At the vdW-DF level, Hg2MgO3 (P3m1) (remark: without LO-TO splitting) shows a highest Γ-point phonon frequency of 545 cm⁻¹.